Formula, Space group, Case, Method, Remark, Result
amorphous InGaZnO4, -, "Ga atom (bonded to 5 O; to 4 O without the defect; 2.34 Å from the defect) at an O vacancy holding one H (charge +1; as H on metal; the missing O was bonded to 1 In, 2 Ga and 1 Zn; nearest metals Ga at 1.8 Å, Zn at 2.1 Å, In at 2.3 Å, Ga at 2.3 Å and Ga at 3.4 Å)", HSE06 on r2SCAN geometries, such values missed their lab check; a learned potential made the glass, ⁷¹Ga quadrupolar coupling constant C_Q 34.0 MHz
amorphous indium zinc oxide (5:1 In:Zn) with one O replaced by F, -, "in place of an O atom that was bonded to four In atoms at 2.08, 2.17, 2.28 and 2.29 Å", DD-PBE0, a learned potential made the glass; not checked against measurements; one site in one model, transition level ε(+/-) measured down from the CBM -0.44 eV
"p(2×2)-O/Ir(111) (0.25 ML, fcc hollow)", -, "F atom (bonded to Ir of the surface; one of 2 alike) of reacted XeF2 (split into Xe (on Ir) and 2 × F (on Ir)), coverage = 0.98/nm2", RPBE ΔSCF on r2SCAN+rVV10 geometries, "its lab check passed, but had no case like this; other products may be lower", F 1s core-electron binding energy (CEBE) from EF on a scale anchored to one measured line 681.96 eV
dissociation of adsorbed CpH into adsorbed Cp and H on Al/Rh-terminated RhAl(110), -, -, harmonic transition-state theory on RPBE//rev-vdW-DF2, -, "log10 k_fwd (s⁻¹) at 200 °C 4.1; log10 k_fwd (s⁻¹) at 300 °C 5.8; log10 k_fwd (s⁻¹) at 400 °C 6.9; common logarithm of the rate constant of the back reaction in s⁻¹ per site, at 300 °C and unit coverages 4.2; log10 of the reaction probability per incident gas molecule at 300 °C -9.2"
H-terminated Si(111) (one H per surface Si atom), -, "band of the antisymmetric Hf-N stretch of N bonded to two C and Hf (mixed with the rock of CH3 bonded to C; skeletal bend at N bonded to two C and Hf; one mode per cell) at the reacting site after the step Si-H* + Hf(NEtMe)4 → Si-Hf(NEtMe)3* + HNEtMe, 1.2 nm² supercell", rev-vdW-DF2, the product may have lower forms, ω_harm 567 cm⁻¹
"AlN(0001), with NH2 on three in four of the top Al atoms and NH3 on the rest", -, "tetrakis(dimethylamido)molybdenum adsorbed, 1.00 nm² cell", optB88-vdW//r2SCAN+rVV10, not checked against measurements; the polar slab has an unscreened field, "adsorption energy for molecular (undissociated) adsorption, negative if favourable -0.85 eV"
wurtzite zinc oxide, -, "substitutional lithium impurity at the zinc site (Li_{Zn}), N_defect = 1e20 cm^-3, charge state -1, free-carrier scattering omitted", HSE06 (partly with r2SCAN force constants) + T-matrix and Boltzmann transport, the same calculation in r2SCAN missed its lab check on dopants that give free carriers, "average phonon-defect relaxation rate 1/τ at 1.5 THz, mass mismatch only 0.53 ns⁻¹; average phonon-defect relaxation rate 1/τ at 2 THz, mass mismatch only 1.5 ns⁻¹; average phonon-defect relaxation rate 1/τ at 3 THz, mass mismatch only 8.8 ns⁻¹; average phonon-defect relaxation rate 1/τ at 4 THz, mass mismatch only 29 ns⁻¹"
3R-indium monoselenide, -, phosphorus interstitial (P_{i}), DFT-HSE06, a lower state may be missing; this method missed its lab check on levels, zero-phonon transition energy for hole capture by the q = -1 defect 0.70 eV
bare TiN(100) surface, -, "reaction [CH3S]* + Ru(tmm)(CO)3 → [CH3S]Ru(tmm)(CO)2* + CO (Ru(tmm)(CO)3 = tricarbonyl(trimethylenemethane)ruthenium) at a full inhibitor layer of methanethiol (bound by MeSH → CH3S* + ½ H2; 6.2 per nm²), 1.78 nm² surface unit cell", rev-vdW-DF2//r2SCAN+rVV10, not checked against measurements; an unconfirmed saddle, ΔETS (vs. separated reactants) 1.57 eV; activation energy Ea referenced to the adsorbed state 1.95 eV
isolated neutral Cl–Sb atom pair, -, "lowest-energy electronic solution found, head-on encounter, energy as ECM", scalar-relativistic r2SCAN, not checked against measurements, r_min at 1000 eV 0.586 Å; r_min at 3000 eV 0.3947 Å
amorphous HfO2 with 6.7 OH/nm², -, "reaction O-H* + Si(nPr)(OMe)3 → O-Si(nPr)(OMe)2* + MeOH (Si(nPr)(OMe)3 = trimethoxy(propyl)silane), 1.19 nm² surface unit cell", r2SCAN+rVV10, this method missed its lab check on barriers; one patch of a glass that a learned potential made, activation energy Ea referenced to the adsorbed state 0.72 eV; ΔETS (vs. separated reactants) -0.82 eV
the reaction CF2O* → CFO* + F* on W(110), -, -, rev-vdW-DF2, the saddle is mainly another motion than the bond's breaking, d(C–F) at the transition state for the bond being cleaved 1.39 Å; magnitude of the imaginary frequency at the transition state in the rigid-slab approximation 49 cm⁻¹; net atomic Bader charges summed over the adsorbate in the transition state -1.04 e; zero-point energy correction to the forward activation energy 0.02 eV
reaction Mo((CH3)3CN)2(C2H5)Cl* → Mo((CH3)3CN)2Cl* + C2H5* on Mo(110), -, -, harmonic transition-state theory on RPBE//rev-vdW-DF2, an earlier saddle may be higher, "common logarithm of the rate constant of the back reaction in s⁻¹ per site, at 300 °C and unit coverages 7.0"
corundum-type gallium oxide, -, tantalum interstitial (Ta_{i}), r2SCAN with HSE06 band edges, a lower state may be missing; an unsure finite-size correction; such peaks were too low in GaN, "free-to-bound emission peak (radiative hole capture, initial q = +3) 2.02 eV"
β-silicon nitride, -, "titanium interstitial (Ti_{i}), charge 0, spin 1, about Ci symmetry, nucleus: N with 3 Si at 1.73 Å, 3.31 Å from the atom with the most spin, mean of 2 alike", r2SCAN on HSE06 geometries, this charge is never the stable one, ¹⁴N quadrupole coupling constant e²qQ/h -2.25 MHz; atomic spin population (Voronoi partitioning) 0.029 electrons
amorphous TiO2 with 4.1 OH/nm², -, "reaction O-H* + Hf(MeCp)2Me2 → O-Hf(MeCp)Me2* + MeCpH (Hf(MeCp)2Me2 = dimethylbis(methylcyclopentadienyl)hafnium), 1.46 nm² surface unit cell, gas-phase pressure of 10 Pa", transition-state theory on optB88-vdW//r2SCAN+rVV10, r2SCAN+rVV10 missed its lab check on sticking probabilities; an upper limit; one patch of a glass that a learned potential made; with estimated vibrations, decadic logarithm of the rate coefficient in s⁻¹ for reaction out of the adsorbed state at 250 °C 2.3
"cleavage of hydrogen from surface-bound CH3CHO, with CH3CO and H both staying adsorbed, on CoSi2(111) terminated by silicon", -, -, harmonic transition-state theory on r2SCAN+rVV10//rev-vdW-DF2, the same calculation in rev-vdW-DF2 missed its lab check on barriers, "log10 k_fwd (s⁻¹) at 200 °C 7.7; log10 k_fwd (s⁻¹) at 300 °C 8.6; log10 k_fwd (s⁻¹) at 400 °C 9.3; common logarithm of the rate constant of the back reaction in s⁻¹ per site, at 300 °C and unit coverages 4.1; log10 of the reaction probability per incident gas molecule at 300 °C 0.0"
the gas-phase dissociative ionization e⁻ + SnMe3Ph → SnMe2Ph + CH3⁺ + 2 e⁻, -, -, r2SCAN-D4//ωB97X-D3(BJ), not checked against measurements, thermochemical threshold at 0 K 12.80 eV
α-AlF3, R-3c, "Ta on Al's site, with the pure elements as reservoirs", DFT-HSE06, a hybrid suits this metal reservoir poorly; not checked against measurements, defect formation energy with EF halfway between the VBM and CBM 3.62 eV; q minimizing the formation energy E_f(q) at EF = Eg/2 above the VBM 1 e; E_form at the VBM (q = +2) -6.39 eV; E_form at the VBM (q = +1) -1.65 eV; E_form at the VBM (q = 0) 5.34 eV; E_form at the VBM (q = -1) 14.65 eV
4H-silicon carbide, -, "substitutional ruthenium impurity at the silicon site (Ru_{Si}), 2b site, CN = 4 (C), d_avg = 1.89 Å", DFT-HSE06, -, upper limit of the stable charge-state range 1 e; lower end of the stable charge-state range -1 e
gas-phase dissociation GaH2(OEt)⁺ → GaH(OEt)⁺ + H, -, -, ωB97M-V//ωB97X-D3(BJ), not checked against measurements, energy change on dissociation at 0 K 1.08 eV
tantalum arsenide, #109, "freestanding 1.12 nm thick membrane with (112) surface orientation, made, 10 atomic layers thick, inequivalent surfaces, Ta termination on top", DFT-r2SCAN, "this method missed its lab check on elements' work functions; magnetic here, unlike the bulk, perhaps spuriously", WF (avg. of top and bottom faces) 4.20 eV
interstitial O in amorphous In-Ga-Zn oxide (In:Ga:Zn = 1:2:1), -, "at a site where it rests at charge 0 as a peroxide ion, with O bonded to Ga at 1.91 Å, Ga at 2.11 Å, and O bonded to Ga at 1.95 Å, Zn at 2.03 Å", HISS, "a learned potential made the glass; not checked against measurements, and a related check on crystals missed; one site in one model; includes a lasting rearrangement of the glass", transition level ε(0/2-) measured down from the CBM 1.27 eV; transition level ε(0/2-) measured from the VBM 2.31 eV
amorphous Ga-Zn oxide (Ga:Zn = 5:1), -, "O atom (neighbours Ga at 1.84 Å (which has 4 O), Ga at 1.87 Å (2 O), Ga at 1.89 Å (4 O); 2.82 Å from the defect) at an O vacancy holding one H (charge 0; as H on metal; the missing O was bonded to 3 Ga; nearest metals Ga at 1.6 Å, Ga at 1.8 Å, Ga at 2.3 Å, Ga at 3.4 Å and Ga at 3.5 Å)", DFT-r2SCAN, not checked against measurements; a learned potential made the glass; this form is never the stable one in HSE06, isotropic hyperfine interaction constant of the ¹⁷O nucleus -49.1 MHz; ¹⁷O HFC tensor principal value of least magnitude -42.2 MHz; intermediate-magnitude ¹⁷O A-tensor principal component -42.6 MHz; ¹⁷O hyperfine tensor eigenvalue of greatest magnitude -62.6 MHz